First-principles data

r2SCAN+rVV10//rev-vdW-DF2 gives the splitting of surface-bound MoO2(NH2)Br into surface-bound MoO2(NH)Br and one hydrogen adatom on the (001) face of beta-Mo2N terminated by molybdenum and nitrogen (remark: this method puts whole depositions too far uphill; the program warned about an electronic state) a reaction energy (each species adsorbed separately) of 0.44 eV.
r2SCAN+rVV10//rev-vdW-DF2 predicts that Ti(cyclo[CCHCHCHCH])Cl3* → TiCl3* + cyclo[CCHCHCHCH]* on Al-terminated Al3Ti(110) (remark: this method puts whole depositions too far uphill; may include the slab's own magnetism) has a reaction energy (each species adsorbed separately) of 0.55 eV.
rev-vdW-DF2 predicts that the dissociation step *CCHCC(C)O → *CCHC + *CCO on the (211) facet of Ir (remark: not checked against measurements) has a reaction energy (each species adsorbed separately) of -0.31 eV.
r2SCAN+rVV10//rev-vdW-DF2 predicts that the reaction Hhfac* → hfac* + H* on Rh(111) (Hhfac: hexafluoroacetylacetone (enol), hfac: hexafluoroacetylacetonate) (remark: not checked against measurements; the slab's lower magnetic state isn't used) has a reaction energy (each species adsorbed separately) of -0.14 eV.
rev-vdW-DF2//r2SCAN+rVV10 gives the reaction aniline → C6H6N* + H* (by C-H scission) on clean Ru(10-10) (simulation cell cross-section 0.92 nm²) (remark: not checked against measurements; its electronic state is in doubt; r2SCAN+rVV10's magnetism here may be an artefact) a reaction energy (from the separated reactants to the adsorbed products) of -3.28 eV.
rev-vdW-DF2 predicts that the reaction BO* → B* + O* on W(110) (remark: not checked against measurements) has a reaction energy (each species adsorbed separately) of -0.43 eV.
r2SCAN+rVV10//rev-vdW-DF2 predicts that the dissociation of adsorbed CHNH2 into adsorbed NH2 and CH on the Si-terminated C54 TiSi2(111) surface (remark: not checked against measurements) has a reaction energy (each species adsorbed separately) of -0.97 eV.
rev-vdW-DF2//r2SCAN+rVV10 gives the reaction HfCl4 → HfCl3* + Cl* at a full inhibitor layer of methanesulfonic acid (bound by MeSO3H → CH3SO3* + ½ H2; 5.4 per nm²) on clean Cu(111) (simulation cell cross-section 1.48 nm²) (remark: not checked against measurements; the inhibitors move aside, over an unknown barrier; the reference layer relaxed to a lower form) a reaction energy (from the separated reactants to the adsorbed products) of -1.82 eV.
r2SCAN+rVV10 gives the reaction HfCl4 → HfCl3* + Cl* (dissociative adsorption) on β-Si3N4(0001), bare (periodic surface cell, 1.50 nm²) (remark: not checked against measurements) a reaction energy (from the separated reactants to the product, at the best site found) of -6.21 eV.
optB88-vdW//r2SCAN+rVV10 gives the reaction O-H* + GeCl4 → O-GeCl3* + HCl on methylated amorphous SiO2 (a model of SiOCH), with 2.8 Si-CH3 and 1.4 OH per nm² (1.45 nm² cell) (remark: not checked against measurements; one patch of a glass that a learned potential made; the slab may have a lower form) a reaction energy (from the separated reactants to the adsorbed products) of -0.39 eV, a reaction energy (from the separated reactants to the separated products) of -0.03 eV and a desorption energy of the gaseous product of 0.36 eV.
HSE06-D3(BJ)//r2SCAN+rVV10 with a ωB97M-V cluster correction predicts that the etch step (*Ge)2SiF2 + F(g) → (*Ge)SiF3 + *Ge• (F• breaking the Si-Ge back bond, from the Si side; once the site has reacted with 1 F2; Ge in place of three of the site's Si neighbours) on (2×1)-reconstructed Si(100) carrying one F on every dimer atom (1.18 nm^2 surface supercell) (remark: not checked against measurements; the path was followed in a higher electronic state) has a reaction energy (from the separated reactants to the product) of -4.11 eV.
r2SCAN+rVV10 predicts that the reaction Ru(EtCp)* + H2 → RuH* + EtCpH on amorphous HfO2 with 6.7 OH per nm², carrying the product of O-H* + Ru(EtCp)2 → O-Ru(EtCp)* + EtCpH (1.19 nm² cell) (remark: not checked against measurements; one patch of a glass that a learned potential made; other bonds change too) has a reaction energy (from the separated reactants to the separated products) of 2.54 eV.